With r²SCAN, we obtain for Ni₂PtSi₄ [R-3m] a mean phonon frequency (Ni) of 233 cm-1, a mean phonon frequency (Pt) of 99 cm-1 and a mean phonon frequency (Si) of 294 cm-1.

Calculations on Zn₃Fe₈GaO₁₆ [Pm] with r2SCAN+U yield a mean phonon frequency (Zn) of 183 cm-1, a mean phonon frequency (Fe) of 242 cm-1, a mean phonon frequency (Ga) of 238 cm-1 and a mean phonon frequency (O) of 441 cm-1.

Calculations on Ca₃SbP [Pnma] with r2SCAN+rVV10 yield a mean phonon frequency (Ca) of 160 cm-1, a mean phonon frequency (Sb) of 86 cm-1 and a mean phonon frequency (P) of 245 cm-1.

With r²SCAN, we obtain for BaCaMg₂Ge₂ [P-3m1] a mean phonon frequency of 151 cm-1, a Debye temperature of the mean phonon frequency of 289 K, a widest phonon gap of 43 cm-1, a zero point energy of 28.0 meV/atom and an isochoric specific heat at 298 K of 0.382 J/(g K).

With r2SCAN+rVV10, we obtain for Cs₂Pb₂O₃ [I2₁3] a mean phonon frequency (Cs) of 71 cm-1, a mean phonon frequency (Pb) of 102 cm-1 and a mean phonon frequency (O) of 293 cm-1.

With r2SCAN+rVV10, we obtain for Ba₂Cu₂ZrSe₅ [C2/m] a mean phonon frequency (Ba) of 86 cm-1, a mean phonon frequency (Cu) of 123 cm-1, a mean phonon frequency (Zr) of 127 cm-1 and a mean phonon frequency (Se) of 142 cm-1.

Calculations on BaLa₂O₄ [Fd-3m] with r²SCAN yield a mean phonon frequency (Ba) of 99 cm-1, a mean phonon frequency (La) of 137 cm-1 and a mean phonon frequency (O) of 311 cm-1.

With r2SCAN+rVV10, we obtain for SrBi₂SnS₆ [R3] a mean phonon frequency (Sr) of 115 cm-1, a mean phonon frequency (Bi) of 73 cm-1, a mean phonon frequency (Sn) of 129 cm-1 and a mean phonon frequency (S) of 206 cm-1.

Calculations on eringaite (calcium scandium silicate) with r²SCAN yield a mean phonon frequency (Ca) of 225 cm-1, a mean phonon frequency (Sc) of 302 cm-1, a mean phonon frequency (Si) of 574 cm-1 and a mean phonon frequency (O) of 487 cm-1.

Calculations on Hf2ZrPt4Sb4 [I-42m] with r²SCAN yield a mean phonon frequency (Hf) of 135 cm-1, a mean phonon frequency (Zr) of 193 cm-1, a mean phonon frequency (Pt) of 117 cm-1 and a mean phonon frequency (Sb) of 144 cm-1.

Calculations on LaCuZnP₂ [P3m1] with r²SCAN yield a mean phonon frequency (La) of 118 cm-1, a mean phonon frequency (Cu) of 109 cm-1, a mean phonon frequency (Zn) of 134 cm-1 and a mean phonon frequency (P) of 265 cm-1.

With r2SCAN+rVV10, we obtain for Rb₂CuTaS₄ [Fddd] a mean phonon frequency (Rb) of 69 cm-1, a mean phonon frequency (Cu) of 132 cm-1, a mean phonon frequency (Ta) of 155 cm-1 and a mean phonon frequency (S) of 241 cm-1.

With r²SCAN, we obtain for BaIn₂F₈ [C2/m] a mean phonon frequency (Ba) of 108 cm-1, a mean phonon frequency (In) of 175 cm-1 and a mean phonon frequency (F) of 292 cm-1.

With r2SCAN+rVV10, we obtain for KYTe₂ [R-3m] a mean phonon frequency (K) of 115 cm-1, a mean phonon frequency (Y) of 128 cm-1 and a mean phonon frequency (Te) of 95 cm-1.

Calculations on half-Heusler YAuSn [F-43m] with r²SCAN yield a mean phonon frequency of 122 cm-1, a Debye temperature of the mean phonon frequency of 234 K, a widest phonon gap of 24 cm-1, a zero point energy of 22.6 meV/atom and an isochoric specific heat at 298 K of 0.179 J/(g K).

With r²SCAN, we obtain for Ti₂Cu [I4/mmm] a mean phonon frequency (Ti) of 224 cm-1 and a mean phonon frequency (Cu) of 122 cm-1.

With r2SCAN+rVV10, we obtain for K3Pb2PaS6 [C2/m] a mean phonon frequency (K) of 122 cm-1, a mean phonon frequency (Pb) of 62 cm-1, a mean phonon frequency (Pa) of 113 cm-1 and a mean phonon frequency (S) of 198 cm-1.

Calculations on SrSn₃S₄ [Pm] with r2SCAN+rVV10 yield a mean phonon frequency (Sr) of 112 cm-1, a mean phonon frequency (Sn) of 94 cm-1 and a mean phonon frequency (S) of 202 cm-1.

Calculations on Ga₂Si₂O₇ [P2₁/c] with r²SCAN yield a mean phonon frequency (Ga) of 237 cm-1, a mean phonon frequency (Si) of 598 cm-1 and a mean phonon frequency (O) of 525 cm-1.

Calculations on BaMg₂BiSb [P3m1] with r2SCAN+rVV10 yield a mean phonon frequency (Ba) of 81 cm-1, a mean phonon frequency (Mg) of 205 cm-1, a mean phonon frequency (Bi) of 75 cm-1 and a mean phonon frequency (Sb) of 101 cm-1.

With r²SCAN, we obtain for Ba₅Al₅Pb [P-6m2] a mean phonon frequency (Ba) of 70 cm-1, a mean phonon frequency (Al) of 203 cm-1 and a mean phonon frequency (Pb) of 53 cm-1.

Calculations on MgCdS2 [I-42d] with r²SCAN yield a mean phonon frequency (Mg) of 260 cm-1, a mean phonon frequency (Cd) of 99 cm-1 and a mean phonon frequency (S) of 244 cm-1.

Calculations on TiSnS₃ [Pnma] with r2SCAN+rVV10 yield a mean phonon frequency (Ti) of 186 cm-1, a mean phonon frequency (Sn) of 87 cm-1 and a mean phonon frequency (S) of 240 cm-1.

With r²SCAN, we obtain for Ca₃In₂P₄ [Pnnm] a mean phonon frequency (Ca) of 165 cm-1, a mean phonon frequency (In) of 122 cm-1 and a mean phonon frequency (P) of 240 cm-1.

Calculations on AgAlGeO₄ [I-4] with r²SCAN yield a mean phonon frequency (Ag) of 77 cm-1, a mean phonon frequency (Al) of 472 cm-1, a mean phonon frequency (Ge) of 296 cm-1 and a mean phonon frequency (O) of 478 cm-1.

Calculations on Li2CoW2O8 [P-1] with r2SCAN+U yield a mean phonon frequency (Li) of 355 cm-1, a mean phonon frequency (Co) of 199 cm-1, a mean phonon frequency (W) of 198 cm-1 and a mean phonon frequency (O) of 476 cm-1.

Calculations on Ag₃SbTe₄ [Pmn2₁] with r2SCAN+rVV10 yield a mean phonon frequency of 96 cm-1, a Debye temperature of the mean phonon frequency of 184 K, a widest phonon gap of 23 cm-1, a zero point energy of 17.9 meV/atom and an isochoric specific heat at 298 K of 0.204 J/(g K).

With r2SCAN+U, we obtain for MnGaF₅ [C2/c] a mean phonon frequency (Mn) of 191 cm-1, a mean phonon frequency (Ga) of 265 cm-1 and a mean phonon frequency (F) of 293 cm-1.

With r2SCAN+U, we obtain for MgMnGa₂O₆ [R3] a mean phonon frequency (Mg) of 342 cm-1, a mean phonon frequency (Mn) of 354 cm-1, a mean phonon frequency (Ga) of 229 cm-1 and a mean phonon frequency (O) of 484 cm-1.

Calculations on K₃Ca₂UTe₆ [C2/m] with r2SCAN+rVV10 yield a mean phonon frequency of 108 cm-1, a Debye temperature of the mean phonon frequency of 206 K, a widest phonon gap of 0 cm-1, a zero point energy of 20.0 meV/atom and an isochoric specific heat at 298 K of 0.243 J/(g K).

With r2SCAN+rVV10, we obtain for BaRuCl₆ [C2/c] a mean phonon frequency (Ba) of 81 cm-1, a mean phonon frequency (Ru) of 192 cm-1 and a mean phonon frequency (Cl) of 184 cm-1.

With r²SCAN, we obtain for LaMoN₃ [R3c] a mean phonon frequency (La) of 115 cm-1, a mean phonon frequency (Mo) of 250 cm-1 and a mean phonon frequency (N) of 469 cm-1.